trigonal Sr2H2O2ClBr (No. 156) by DFT-PBEsol => cell volume per atom 18.7 A^3/atom
orthorhombic Y2Au2In (No. 65) by DFT (r2SCAN) => cell volume per atom 23.6 A^3/atom